Computed values

Crystal  Symmetry  System  Method  Remark  Result
hydroxylated monoclinic HfO2(001), with 7.6 bridging OH per nm²  -  band of the O-H stretch of hydrogen-bonded OH bonded to two Hf (4 modes per cell), 1.1 nm² cell  r2SCAN+rVV10  not checked against measurements  IIR per cell (E ⊥ surface) 16 km/mol
4H-CSi  -  B–Cl complex (B_Si–Cl_C), 4H polytype, charge 0, on the C site with 4 Si at 1.88 to 1.90 Å and the Si site with 4 C at 1.88 to 1.89 Å, atom: Si with 3 C at 1.85 Å and 3 Si at 2.48 to 2.49 Å, 2.6 Å from the defect  PBEsol ΔSCF on r2SCAN geometries  such values missed their lab check; the frozen core may make Si's shifts 10 to 20% too large  Si 2p XPS chemical shift vs. the equivalent site in the defect-free crystal -1.02 eV; Si 2p core-level binding energy shift relative to the average over Si sites in the perfect crystal -1.04 eV
Al3Ta  I4/mmm, no. 139  D022 structure, under a constant hydrostatic tension of 2 GPa, in tension along [001], other stresses relaxed, stress and strain counted from the hydrostatic state  r²SCAN  past the first instability in r2SCAN  transverse strain ε_[100] under an applied tensile strain of 30% -1.8 %
hydrogen interstitial (H_i) in amorphous In-Mg oxide with In:Mg = 5:1  -  145-atom sample no. 6  HSE06  a learned potential made the glass; not checked against measurements; the RPA puts such levels lower in energy  +1/-1 charge-state transition level measured downward from the CBM (each charge at its preferred site, non-hydride configurations excluded at -1) -1.45 eV
the reaction N2H4* → NH2NH* + H* on Ir(211) precovered with 1.6 (Cp) per nm²  -  1.82 nm² cell  r2SCAN+rVV10//rev-vdW-DF2  the same calculation in rev-vdW-DF2 missed its lab check on clean surfaces' barriers  activation energy from the adsorbed reactant 0.64 eV; reverse activation energy relative to the separately adsorbed products 1.43 eV
bixbyite In2O3  -  P atom occupying an O lattice site (P_O), charge +3, P relaxed off the site, like an interstitial beside a vacancy, no free-carrier scattering, 1e20 defects/cm³  HSE06 (partly with r2SCAN force constants) + T-matrix and Boltzmann transport  the same calculation in r2SCAN missed its lab check on dopants that give free carriers  ⟨τph-def⁻¹⟩ at 0.5 THz (mass difference only) 0.00025 ns⁻¹; ⟨τph-def⁻¹⟩ at 1 THz (mass difference only) 0.0038 ns⁻¹; ⟨τph-def⁻¹⟩ at 1.5 THz (mass difference only) 0.019 ns⁻¹; ⟨τph-def⁻¹⟩ at 2 THz (mass difference only) 0.059 ns⁻¹; ⟨τph-def⁻¹⟩ at 3 THz (mass difference only) 0.23 ns⁻¹; ⟨τph-def⁻¹⟩ at 4 THz (mass difference only) 0.29 ns⁻¹
alpha-Ge  -  Ir on a lattice site (Ir_Ge), in its lowest form at each charge  r²SCAN  the spin is unsure  min eig(Pij), elastic dipole tensor, q = -1, EF − E_VBM = 0 (positive for expansion) -6.3 eV; intermediate principal double-force moment of the defect (elastic dipole, positive = expansive), charge -1, Fermi level at the top of the valence band -5.0 eV; largest principal value of the elastic dipole tensor in charge state -1 with the Fermi level at the VBM (positive for lattice expansion) 8.1 eV
gaseous RuF(CO)3  -  name: tricarbonylfluororuthenium  binary-encounter-Bethe (BEB) theory on G0W0 levels//ωB97X-D3(BJ)  not checked against measurements  ionization rate constant Kiz for Maxwellian electrons at Te = 2 eV 3.4e-16 m³/s; ionization rate constant Kiz for Maxwellian electrons at Te = 3 eV 2.6e-15 m³/s; ionization rate constant Kiz for Maxwellian electrons at Te = 5 eV 1.7e-14 m³/s; ionization rate constant Kiz for Maxwellian electrons at Te = 10 eV 9.4e-14 m³/s
gaseous Sb(NEtMe)2(OH)  -  name: bis(ethylmethylamido)(hydroxo)antimony  binary-encounter-Bethe (BEB) theory on Hartree-Fock orbitals with an ωB97M-V threshold  not checked against measurements  energy of the electron-impact ionisation cross-section maximum 76 eV
the reaction Ni(acac)2* → Ni(CH3C(O)CC(CH3)O)(acac)* + H* on Al/Ni-terminated NiAl(110) precovered with 4.9 C2H5 per nm²  -  1.64 nm² cell, acac: acetylacetonate  RPBE//rev-vdW-DF2  it binds differently on the clean surface  ETS(covered) − ETS(clean), both relative to the gas phase 2.35 eV
gaseous WF6(NMe3)  -  name: hexafluoro(trimethylamine)tungsten  binary-encounter-Bethe (BEB) theory on G0W0 levels//ωB97X-D3(BJ)  not checked against measurements  σ_max (total electron-impact ionization) 21.7 Å²; energy of the electron-impact ionisation cross-section maximum 100 eV
wurtzite GaN  P63mc  As on N's site next to As on N's site, net spin 0 μB at charge +2 and 1 μB at charge +1  r2SCAN + one-dimensional multiphonon theory with HSE06 coupling  other routes probably dominate; such values missed their lab check badly, and real capture can be far faster  direct nonradiative multiphonon electron capture cross section at T = 300 K, initial charge state +2 8e-20 cm²
Al  Fm-3m, no. 225  S_i migration, at the highest saddle for diffusion in three dimensions, S next to 6 Al, host Al displaced off the lattice sites  r²SCAN  -  ħω of S (softer of two modes perpendicular to the path, fixed host) 24 meV; energy ħω of the higher of the two S modes transverse to the diffusion path (frozen lattice) 41 meV
amorphous In-Ga-Zn oxide (In:Ga:Zn = 2:3:1)  -  In atom (with a share of the trapped electrons; neighbours O at 2.12, 2.19, 2.21 and 2.49 Å; nearest metal In at 2.70 Å; 3.76 Å from the defect) at interstitial H (charge -1; as a hydroxyl; nearest metals Ga at 2.4 Å, Ga at 2.5 Å, In at 2.6 Å, Ga at 2.8 Å and In at 3.2 Å)  r²SCAN  not checked against measurements; a learned potential made the glass; the structure isn't a minimum in HSE06; metals trap two of the electrons, and in HSE06 such forms are almost never as stable as charge +1; without the cell's charged background, about 0.2 eV higher per unit of positive charge; with the core hole its sign may differ  initial-state In 1s core-level shift (CLS) from the mean In binding energy in the defect-free film 0.33 eV; In 1s binding energy shift in the initial-state approximation, relative to the same atom without the defect -0.13 eV
low-density a-InGaZnO4 model with ρ = 5.24 g·cm⁻³  -  O atom (bonded to 2 In and 1 Ga; 3.09 Å from the defect) at an O vacancy holding two H (charge 0; as two H on metals; the missing O was bonded to 1 In, 1 Ga and 1 Zn; nearest metals Ga at 1.7 Å, Zn at 2.0 Å, In at 2.6 Å, Zn at 3.0 Å and In at 3.6 Å)  r²SCAN  such values missed their lab check; a learned potential made the glass; includes a lasting rearrangement of the glass  ¹⁷O quadrupolar coupling constant C_Q 5.34 MHz; EFG asymmetry parameter η 0.39
V_In–3H complex near the interface of a-HfO2 on a-In2O3  -  3.0 Å into the amorphous In2O3 from interface 1  TASK  one site in one model; one charge is only metastable; the glass itself may hold the carrier; includes a wider rearrangement of the stack; the same calculation in HSE06 missed its lab check  (+4/+3) charge transition level above the a-In2O3 VBM -0.34 eV
α-quartz O2Si  -  Mg–Li complex (Mg_Si–Li_i), charge -1, atom: Li with 4 O at 1.86 to 2.06 Å, part of the defect  HSE06 ΔSCF on r2SCAN geometries  such values missed their lab check, which had only other elements  Li 1s binding energy minus that of interstitial lithium in charge state +1 -3.06 eV
H-decorated V_S near the interface between amorphous Al2O3 and monolayer MoS2  -  1.5 Å into the monolayer MoS2 from interface 1  r2SCAN+rVV10  one site in one model; a broken-symmetry spin state; not checked against measurements  H binding energy at fixed charge state q = -1 (free-atom reference, positive = bound) 2.81 eV; atomic H binding energy (positive if bound), EF at the CBM of single-layer MoS2 2.81 eV
Si2N2O  Cmc21  F on O's site next to P on Si's site, charge -1, spin 1/2, about C1 symmetry, nucleus: P with 3 N at 1.74 to 2.13 Å and 1 Si at 2.49 Å, part of the defect and with the most spin  DD-PBE0 on HSE06 geometries  this charge is never the stable one; the isotropic part lacks core polarization  ³¹P isotropic hyperfine interaction a_iso 258 MHz; dipolar ³¹P hyperfine coupling T (A∥ = A_iso + 2T) 186 MHz
argutite (GeO2)  -  vanadium atom occupying a Ge lattice site, charge 0, spin 1/2, about D2h symmetry, nucleus: Ge with 6 O at 1.88 to 1.91 Å, 3.43 Å from the atom with the most spin, mean of 4 alike  DD-PBE0 on HSE06 geometries  -  CQ(⁷³Ge) 16.3 MHz; Voronoi spin population of the atom 0.003 electrons
amorphous Ga-Zn mixed oxide with a molar Ga-to-Zn ratio of 2:1  -  O atom (bonded to 3 Ga and 1 Zn at 1.94 to 2.09 Å), defect-free, quenched sample 6  HSE06 on r2SCAN geometries  such values missed their lab check; a learned potential made the glass; the sign means little, as η is near 1  ¹⁷O quadrupolar coupling constant C_Q -3.00 MHz
vacant oxygen site near the boundary between the Al2O3 overlayer and arsenic-terminated GaAs(001)  -  2.5 Å into the amorphous Al2O3 from interface 1, the upper As-terminated (001) face of GaAs against Al2O3, at a site bonded to 3 Al  HSE06  one site in one model  net spin magnetic moment in charge state +2 0.00 μ_B; shortest distance between Al atoms on opposite sides of the vacancy, charge state +2 3.08 Å
bare InAs(110)  -  band of the In-Cl stretch of Cl bonded to In (one mode per cell) at the reacting site after the step HfCl4 → HfCl3* + Cl*, 1.6 nm² cell  rev-vdW-DF2  the product may have lower forms  bond length averaged over the stretching bonds 2.415 Å
fluorinated m-ZrO2(-111) with 18.0 F/nm²  -  reaction Zr(acac)* + 3 F* → Zr vacancy + ZrF3(acac)(g) at a top Zr atom (originally bonded to 6 F; already out on the surface, 6.4 Å from its lattice site), in a rebuilt form of the surface, 1.33 nm² cell  r2SCAN+rVV10  not checked against measurements; includes a rearrangement of the surface; the surface has many rebuilt forms, and lower ones may exist; the surface is metastable, as it has a lower form  E_des(etch product) 3.19 eV
MoO2(acac)2 adsorbed on Mo(110) precovered with 9.1 NH per nm²  -  1.75 nm² cell, acac: acetylacetonate  r2SCAN+rVV10//rev-vdW-DF2  the same calculation in rev-vdW-DF2 missed its lab check on clean surfaces; the layer rearranges into a higher form than its reference, and a lower one may exist; the layer has a lower arrangement that the search missed  ΔE_ads (negative for stable adsorption) -5.52 eV
thermal ALD of CuAl2 on Al/Cu-terminated θ-CuAl2(101) from Cu(hfac)2, then Al(CH3)3, then H2  -  doses: 10 Pa for 2 s then 100 Pa for 10 s then 100 Pa for 10 s, with 5 s purges, hfac: hexafluoroacetylacetonate  a mean-field microkinetic model on RPBE//rev-vdW-DF2 (worse than guessing on published processes)  this model missed its lab check; the precursor already loosens a ligand as it lands; the model has no sink for the precursor's carbon, so any that stays limits growth; saturation is unsure, as dense layers rebuild the surface; no growth of CuAl2, with solid C favoured; that may be false, as this functional puts deposition too far uphill; the co-reactant alone keeps depositing its own metal  net growth per cycle (GPC) of Al at 300 °C 0.19 atoms/nm²; net growth per cycle (GPC) of Cu at 300 °C 0.038 atoms/nm²
gaseous TiCl2(NMe2)  -  name: dichloro(dimethylamido)titanium  G0W0@ωB97X-D3(BJ)//ωB97X-D3(BJ)  not checked against measurements  electron binding energy of occupied level 1, numbered downward from the highest with degenerate levels taken together 8.3 eV; electron binding energy of occupied level 2, numbered downward from the highest with degenerate levels taken together 9.6 eV; electron binding energy of occupied level 3, numbered downward from the highest with degenerate levels taken together 11.6 eV; electron binding energy of occupied level 4, numbered downward from the highest with degenerate levels taken together 11.6 eV; electron binding energy of occupied level 5, numbered downward from the highest with degenerate levels taken together 11.8 eV; electron binding energy of occupied level 6, numbered downward from the highest with degenerate levels taken together 12.4 eV
oxidative addition NiCl2(g) + SiH2Cl2(g) → NiH(SiHCl2)Cl2(g)  -  -  PBE0-D3(BJ)//ωB97X-D3(BJ)  the same calculation in ωB97M-V missed its lab check on transition metals' reaction enthalpies; spin-contaminated; a species has a lower, rearranged form; a species is a high-lying singlet, not what would really form  reaction enthalpy ΔHr (298 K) 153.1 kJ mol⁻¹
hexagonal La2O3  P-3m1  Ti on La's site, charge 0, spin 1/2, about Cs symmetry  r2SCAN on HSE06 geometries  -  sum of La atomic spin populations 0.04 electrons; sum of O atomic spin populations 0.09 electrons; sum of Ti atomic spin populations 0.87 electrons
initially clean GaAs(110) after adsorption of 8.9 Br atoms per nm²  -  reaction Br(g) → Br(surface), 1.35 nm² cell  RPBE//r2SCAN+rVV10  r2SCAN+rVV10 missed its lab check on metals; a rebuilt layer, which a real surface needn't reach  average ΔE of reaction over the coverage range from zero to the present coverage -2.23 eV
diamond cubic Si  Fd-3m, no. 227  Ag on a lattice site (Ag_Si), charge +1, spin 1, about Cs symmetry, nucleus: Si with 4 Si at 2.35 to 2.36 Å, 6.79 Å from the atom with the most spin, mean of 5 alike  DD-PBE0 on HSE06 geometries  the ground state is unsure; the isotropic part lacks core polarization  A_iso(²⁹Si) -7.85 MHz; axial spin-dipolar term b of the ²⁹Si A-tensor (A∥ = a_iso + 2b) -2.20 MHz
wurtzite CdSe  P63mc, no. 186  interstitial Au (Au_i)  r2SCAN+rVV10 with HSE06 band edges  a lower state may be missing; a further charge may be stable  highest stable charge state 1 e; lowest stable defect charge state 0.00 e